Relaxed structures from a DFT study of these cases:
- perovskite CaTiO3 with 2 Sr for Ca and 2 Hf for Ti in 8 formula units; one quasi-random cell, stress-free
- perovskite SrHfO3; stress-free

They can include metastable forms, forms that only their symmetry keeps from distorting, and reference structures, such as a clean host or a free molecule. Many lattices were held, and may come from another functional. Learned potentials proposed many of the starting structures, and made any amorphous part.

A crystal, started in the perovskite structure (Ca3HfSrTi3O12), loosely relaxed in PBEsol with the lattice free:
{"group": "Cc", "cell": {"a": 10.928, "b": 10.924, "c": 7.865, "beta": 90.29}, "sites": [["Ca", "4a", 0.0059, 0.4974, 0.5279], ["Ca", "4a", 0.2478, 0.2585, 0.0517], ["Ca", "4a", 0.2489, 0.2601, 0.5012], ["Hf", "4a", 0.2534, 0.0046, 0.7499], ["O", "4a", 0.0407, 0.2421, 0.9903], ["O", "4a", 0.1067, 0.1161, 0.7], ["O", "4a", 0.1099, 0.3934, 0.2668], ["O", "4a", 0.1407, 0.3639, 0.7014], ["O", "4a", 0.1416, 0.1475, 0.2926], ["O", "4a", 0.2498, 0.4709, 0.9928], ["O", "4a", 0.2511, 0.0519, 0.9976], ["O", "4a", 0.3595, 0.3556, 0.2769], ["O", "4a", 0.3706, 0.1412, 0.6743], ["O", "4a", 0.3917, 0.391, 0.7207], ["O", "4a", 0.4071, 0.102, 0.2845], ["O", "4a", 0.4605, 0.2365, 0.9887], ["Sr", "4a", 0.4962, 0.4994, 0.4829], ["Ti", "4a", 0.0047, 0.2522, 0.7657], ["Ti", "4a", 0.2472, 0.4932, 0.7603], ["Ti", "4a", 0.4942, 0.2467, 0.763]]}

A crystal, started in the perovskite structure (6 Ca, 2 Hf, 24 O, 2 Sr and 6 Ti atoms), loosely relaxed in PBEsol with the lattice free:
40
Lattice="7.7999 0.0136 -0.0574 0.0136 7.7301 -0.0114 -0.0573 -0.0114 7.7394" pbc="T T T"
O 5.516 2.274 0.011
O 2.341 1.716 0.055
Ca 3.793 3.899 0.211
Ca 7.606 3.91 0.162
O 0.049 1.822 1.585
O 1.869 3.9 1.571
O 5.693 0.017 1.693
O 0.031 5.945 1.705
Ti 1.856 1.94 1.929
Ti 5.777 1.956 1.944
Ti 1.896 5.758 1.943
Ti 5.831 5.781 1.958
O 6.131 3.9 2.111
O 3.933 5.628 2.155
O 2.069 0.019 2.263
O 3.959 2.154 2.296
Ca 0.075 7.647 3.685
Ca 3.997 7.668 3.656
O 6.331 1.67 3.75
O 1.597 2.361 3.788
O 1.697 5.477 3.831
O 6.156 6.096 3.783
Ca 3.635 3.934 3.895
Ca 7.611 3.942 3.948
O 3.873 1.526 5.327
O 5.544 3.936 5.25
O 3.915 6.145 5.454
O 1.51 7.665 5.537
Hf 5.817 1.952 5.735
Hf 1.92 1.948 5.782
Ti 1.825 5.738 5.83
Ti 5.705 5.779 5.754
O 2.475 3.937 5.986
O 0.019 5.373 6.036
O 6.108 7.662 6.02
O -0.023 2.39 6.193
Sr 3.97 7.668 7.621
O 5.569 5.479 7.66
O 2.137 6.041 7.713
Sr 0.072 7.671 7.707

A crystal, started in the perovskite structure (Ca3HfSrTi3O12), relaxed in PBEsol with the lattice free:
{"group": "Cc", "cell": {"a": 10.913, "b": 10.914, "c": 7.875, "beta": 90.33}, "sites": [["Ca", "4a", 0.2486, 0.242, 0.5523], ["Ca", "4a", 0.2525, 0.239, 0.997], ["Ca", "4a", 0.4947, 0.0028, 0.978], ["Hf", "4a", 0.2485, 0.4956, 0.2459], ["O", "4a", 0.0396, 0.2623, 0.4873], ["O", "4a", 0.0952, 0.3953, 0.1931], ["O", "4a", 0.113, 0.1092, 0.7621], ["O", "4a", 0.1408, 0.3521, 0.7958], ["O", "4a", 0.1437, 0.1411, 0.2075], ["O", "4a", 0.2466, 0.4488, 0.4933], ["O", "4a", 0.2555, 0.0292, 0.4909], ["O", "4a", 0.3588, 0.141, 0.78], ["O", "4a", 0.3663, 0.3558, 0.1822], ["O", "4a", 0.398, 0.3879, 0.7747], ["O", "4a", 0.3982, 0.1027, 0.2128], ["O", "4a", 0.46, 0.2564, 0.4862], ["Sr", "4a", 0.0057, 0.0016, 0.0155], ["Ti", "4a", 0.0065, 0.2517, 0.2614], ["Ti", "4a", 0.2529, 0.0049, 0.2589], ["Ti", "4a", 0.4952, 0.2483, 0.262]]}

A crystal, started in the perovskite structure (Ca3HfSrTi3O12), relaxed in r2SCAN+rVV10 with the lattice free:
{"group": "Cc", "cell": {"a": 10.934, "b": 10.934, "c": 7.867, "beta": 90.29}, "sites": [["Ca", "4a", 0.2485, 0.2417, 0.5483], ["Ca", "4a", 0.252, 0.2393, 0.9969], ["Ca", "4a", 0.495, 0.0022, 0.9779], ["Hf", "4a", 0.2486, 0.496, 0.2457], ["O", "4a", 0.0386, 0.263, 0.4878], ["O", "4a", 0.0964, 0.3944, 0.1936], ["O", "4a", 0.1136, 0.1101, 0.762], ["O", "4a", 0.1398, 0.3532, 0.7959], ["O", "4a", 0.1438, 0.141, 0.2104], ["O", "4a", 0.2469, 0.4493, 0.4934], ["O", "4a", 0.2556, 0.0279, 0.4913], ["O", "4a", 0.3592, 0.1408, 0.7788], ["O", "4a", 0.3662, 0.3558, 0.1841], ["O", "4a", 0.3973, 0.3873, 0.7755], ["O", "4a", 0.3978, 0.1029, 0.2141], ["O", "4a", 0.4609, 0.2565, 0.4867], ["Sr", "4a", 0.0057, 0.0016, 0.0144], ["Ti", "4a", 0.0058, 0.2522, 0.261], ["Ti", "4a", 0.2531, 0.0048, 0.258], ["Ti", "4a", 0.4955, 0.2482, 0.2612]]}

A crystal, started in the perovskite structure (Ca3HfSrTi3O12), relaxed in LDA with the lattice free:
{"group": "Cc", "cell": {"a": 10.818, "b": 10.822, "c": 7.768, "beta": 90.37}, "sites": [["Ca", "4a", 0.248, 0.2407, 0.5503], ["Ca", "4a", 0.2533, 0.2379, 0.9967], ["Ca", "4a", 0.4964, 0.005, 0.9748], ["Hf", "4a", 0.2484, 0.4958, 0.2453], ["O", "4a", 0.0388, 0.2636, 0.489], ["O", "4a", 0.0929, 0.3972, 0.1932], ["O", "4a", 0.1125, 0.1091, 0.7617], ["O", "4a", 0.1413, 0.3513, 0.7986], ["O", "4a", 0.1445, 0.1422, 0.2097], ["O", "4a", 0.2445, 0.4464, 0.4933], ["O", "4a", 0.2553, 0.0277, 0.4929], ["O", "4a", 0.358, 0.1416, 0.7796], ["O", "4a", 0.3659, 0.3556, 0.1809], ["O", "4a", 0.3984, 0.3886, 0.7761], ["O", "4a", 0.3992, 0.102, 0.2142], ["O", "4a", 0.4599, 0.258, 0.4885], ["Sr", "4a", 0.0063, 0.0019, 0.0152], ["Ti", "4a", 0.0063, 0.2516, 0.2591], ["Ti", "4a", 0.254, 0.0045, 0.2569], ["Ti", "4a", 0.4962, 0.2487, 0.2611]]}
